{"formula": "Sn3GeO4", "sg": "Cm, #8", "xc": "GLLB-SC", "remark": "doubtful: the cell's symmetry or starting geometry may have kept it from a lower structure", "hole eff. mass (directional harmonic avg.) [m₀]": 1.086}
{"formula": "MoWS2Se2", "sg": "P-6m2, #187", "xc": "rev-vdW-DF2", "hole eff. mass (directional harmonic avg.) [m₀]": 0.808, "isotropic shear modulus μ (Hill approximation) [GPa]": 39.14, "isotropic Young's modulus in the Voigt–Reuss–Hill (VRH) scheme [GPa]": 94.68, "elastic stiffness coefficient c11 [GPa]": 209.1, "elastic stiffness coefficient c12 [GPa]": 47.07}
{"formula": "Ti2SrBaO6", "sg": "P4/mmm, #123", "case": "+2.25% shear, axes [110] and [001]", "xc": "DFT-PBEsol", "remark": "doubtful", "hole eff. mass (directional harmonic avg.) [m₀]": 1.167}
{"formula": "NaH4N3C3O4", "sg": "P-1", "case": "+1% uniaxial strain along [001]", "xc": "PBE+D3(BJ)", "remark": "doubtful", "hole eff. mass (directional harmonic avg.) [m₀]": 7.205}
{"formula": "MgBa2Cl6", "sg": "P-3m1, #164", "xc": "DFT-PBE", "hole eff. mass (directional harmonic avg.) [m₀]": 4.071}
{"formula": "CSi3O8", "sg": "C2/m, #12", "xc": "DFT-PBE", "hole eff. mass (directional harmonic avg.) [m₀]": 1.579}
{"formula": "SnSiO4", "sg": "Cmmm, #65", "case": "+6.75% shear, axes [001] and [010]", "xc": "DFT (LDA)", "hole eff. mass (directional harmonic avg.) [m₀]": 1.275, "total energy per atom referenced to zero strain [meV/atom]": 11.76, "shear stress component [GPa]": 5.761}
{"formula": "Al12P6As3BiSb2", "sg": "P1, #1", "xc": "DFT-PBE", "hole eff. mass (directional harmonic avg.) [m₀]": 0.243}
{"formula": "ZrGe3O8", "sg": "C222, #21", "xc": "DFT-PBE", "hole eff. mass (directional harmonic avg.) [m₀]": 3.103}
{"formula": "YScIn2N4", "sg": "Fmmm", "case": "-1.5% uniaxial strain along [010]", "xc": "DFT-PBE", "hole eff. mass (directional harmonic avg.) [m₀]": 0.506, "total energy per atom referenced to zero strain [meV/atom]": 1.909, "σ_uniaxial (tensile > 0) [GPa]": -3.061}
{"formula": "Pb2HfTiO6", "sg": "P4/mmm", "xc": "DFT-PBE", "hole eff. mass (directional harmonic avg.) [m₀]": 0.439}
{"formula": "GaPO4", "sg": "C222_1, #20", "case": "+1.6% uniaxial deformation along [010]", "xc": "DFT-PBEsol", "remark": "doubtful", "hole eff. mass (directional harmonic avg.) [m₀]": 3.572}
{"formula": "Cd4SSeTe2", "sg": "R3m, #160", "case": "+3% (0001) biaxial strain", "xc": "DFT-PBE", "remark": "doubtful: the gap is so narrow that the bands may be inverted", "hole eff. mass (directional harmonic avg.) [m₀]": 0.135}
{"formula": "WSSe", "case": "nanosheet, strained +0.8% along both in-plane axes", "xc": "PBEsol+SOC", "hole eff. mass (directional harmonic avg.) [m₀]": 0.365, "total energy per atom referenced to zero strain [meV/atom]": 1.823, "mean in-plane 2D stress (positive = tensile) [N/m]": 1.291}
{"formula": "In7P5As2", "sg": "R3m, #160", "case": "-2.4% uniaxial deformation along [0001]", "xc": "DFT-PBEsol", "remark": "doubtful: the gap is so narrow that the bands may be inverted", "hole eff. mass (directional harmonic avg.) [m₀]": 0.072}
{"formula": "cubic double perovskite TaBiBa2O6", "case": "+3% uniaxial deformation along [111]", "xc": "DFT-PBEsol", "hole eff. mass (directional harmonic avg.) [m₀]": 0.364, "total energy per atom referenced to zero strain [meV/atom]": 3.139, "σ_uniaxial (tensile > 0) [GPa]": 1.930}
{"formula": "BiTaSc2O8", "sg": "I-4, #82", "xc": "DFT-PBEsol", "hole eff. mass (directional harmonic avg.) [m₀]": 1.776}
{"formula": "Al3Ga2InN6", "sg": "Cm, #8", "case": "ε = +1% along [001], all other strain components zero", "xc": "DFT (r2SCAN)", "hole eff. mass (directional harmonic avg.) [m₀]": 0.742, "total energy per atom referenced to zero strain [meV/atom]": 1.295, "σ_uniaxial (tensile > 0) [GPa]": 3.725}
{"formula": "Zr2N2O", "sg": "P1, #1", "xc": "DFT-PBE", "remark": "doubtful", "hole eff. mass (directional harmonic avg.) [m₀]": 0.957}
{"formula": "CuTe2Br", "sg": "P21/c", "case": "on the lattice of CuTe2I", "xc": "r2SCAN+D4", "hole eff. mass (directional harmonic avg.) [m₀]": 1.587}
{"formula": "TlGeI3", "sg": "R3m, #160", "case": "+1.6% uniaxial deformation along [0001]", "xc": "DFT (r2SCAN)", "hole eff. mass (directional harmonic avg.) [m₀]": 0.221, "total energy per atom referenced to zero strain [meV/atom]": 0.168, "σ_uniaxial (tensile > 0) [GPa]": 0.129}
{"formula": "TiSiC2", "sg": "P63mc", "xc": "LAK", "remark": "doubtful", "hole eff. mass (directional harmonic avg.) [m₀]": 1.748}
{"formula": "AlTlF4", "sg": "I4/mcm, #140", "case": "+1.5% (110) biaxial strain", "xc": "PW91", "hole eff. mass (directional harmonic avg.) [m₀]": 1.323}
{"formula": "Pb2Sn8Se5Te5", "sg": "Cm", "xc": "DFT (r2SCAN)", "remark": "doubtful: the gap is so narrow that the bands may be inverted", "hole eff. mass (directional harmonic avg.) [m₀]": 0.197}
{"formula": "Mg5S2Se2Te", "sg": "I-4m2, #119", "xc": "mBJ", "hole eff. mass (directional harmonic avg.) [m₀]": 0.783}
{"formula": "Ge3Si7", "sg": "Imm2, #44", "case": "-1.6% (001) biaxial strain", "xc": "DFT-PBEsol", "remark": "doubtful: the gap is so narrow that the bands may be inverted", "hole eff. mass (directional harmonic avg.) [m₀]": 0.177}
{"formula": "Sc2In2AlN5", "sg": "C2/m", "xc": "DFT-PBEsol", "hole eff. mass (directional harmonic avg.) [m₀]": 0.713}
{"formula": "TiBr4", "sg": "C2/c, #15", "case": "(001) biaxial strain, ε∥ = +2.4%, ε⊥ = 0", "xc": "PBE+D3(BJ)", "remark": "doubtful", "hole eff. mass (directional harmonic avg.) [m₀]": 1.023}
{"formula": "cubic BaCl2", "sg": "Fm-3m", "xc": "PBE+D3(BJ)", "hole eff. mass (directional harmonic avg.) [m₀]": 1.171}
{"formula": "Sc3BiN4", "sg": "C2/m, #12", "case": "in the unit cell of YSc3N4", "xc": "DFT-PBEsol", "hole eff. mass (directional harmonic avg.) [m₀]": 0.389}
{"formula": "Ge2Sn3SiN8", "sg": "Pm, #6", "case": "+0.75% (100) biaxial strain", "xc": "DFT-PBE", "remark": "doubtful", "hole eff. mass (directional harmonic avg.) [m₀]": 2.171}
{"formula": "SnGe4SeTe4", "sg": "Cm", "case": "+2% biaxial strain in the (010) plane, other dimensions held", "xc": "DFT-PBEsol", "remark": "doubtful: the gap is so narrow that the bands may be inverted", "hole eff. mass (directional harmonic avg.) [m₀]": 0.113}